First-principles data

tetragonal MnGe2 (I4/mmm) by DFT (PBEsol) → single-crystal elastic constant C12 122.2 GPa, single-crystal elastic constant C13 96.27 GPa, single-crystal elastic constant C33 246.4 GPa, single-crystal elastic constant C44 109.1 GPa, largest atomic spin magnetic moment 1.159 Bohr magnetons, ν_H 0.247
Ti (P6/mmm), +0.5% uniaxial strain along [0001] by HSE12s → theoretical energy gap 0.00 eV; vs experimental value: unstrained Ti (P63/mmc): band gap = 0 eV (a metal, no gap)
trigonal SrMg2Te3 (P-3m1) by HSE06 hybrid DFT → electron band mass 0.27 m0
MgAl2O4 spinel (Fd-3m), -0.75% uniaxial strain along [111] by HSE06 hybrid DFT → a-axis length 8.067 Å, crystal density 3.600 g cm⁻³, mean nearest-neighbour (NN) spacing 1.915 Å, minimum first-shell distance around Al 1.912 Å, longest Al bond length in the first coordination shell 1.917 Å, average strain perpendicular to the loading direction 0.149 %; vs experimental value: unstrained MgAl2O4 (face-centred cubic, Fd-3m): a = 8.083 Å; unstrained MgAl2O4 (spinel, Fd-3m): density = 3.6 g/cm³ (298 K)
Ba2TiSnO6 (Pmm2) by HSE06 hybrid DFT → E_f -2.74 eV/atom
tetragonal Rb2LiAuH6 (I4/mmm), uniaxial strain ∥ [100]: +1% by DFT (PBEsol) → E_strain 0.085 meV atom⁻¹, applied uniaxial stress (σ > 0 for tension) 0.281 GPa
CaNb2O5 (Pmmn) by BEEF-vdW (remark: doubtful: it includes the strain energy of another functional's geometry) → E_f -2.69 eV/atom
triclinic C4H8N10O8 (P-1), -3% (001) biaxial strain by HSE06+D3(BJ) → theoretical energy gap 3.71 eV
gamma-GeTe (Pnma), at 1 GPa by LAK → density of states within about 0.4 eV of the Fermi energy 0.171 states/eV per atom
FeMo (P4/nmm) by EAM (force field) (remark: not the ground state) → mean atomic volume 13.7 A^3/atom
monoclinic Ca4Ni4Cd (C2/m) by r2SCAN meta-GGA → mean atomic volume 21.0 A^3/atom
cubic NaTaO3 (Pm-3m), at the lattice parameters of NaUO3 by TASK (remark: doubtful) → electron band mass 0.53 m0
rhombohedral Rb2KAu3Bi2 (R-3m), +3% shear deformation between [0001] and [11-20] by MS0 → theoretical energy gap 1.15 eV
monoclinic Na2GaI3 (C2/m), C2/m site ordering by HSE06 hybrid DFT → total energy with respect to the Immm-ordered phase 1.596 meV atom⁻¹
Pd4Ag5 (C2/m) by LDA (VWN) → density of states within about 0.2 eV of the Fermi energy 0.368 states/eV per atom
Al4TeSe5 (C2) by r2SCAN meta-GGA → threshold energy for strong absorption (10 per micrometer) 2.740 eV, optical reflectivity at a wavelength of 589 nm 30.29 %, n(589 nm) 3.445, extinction coefficient k at 589 nm 0.094, n(193 nm) 2.265, extinction coefficient k at 193 nm 2.636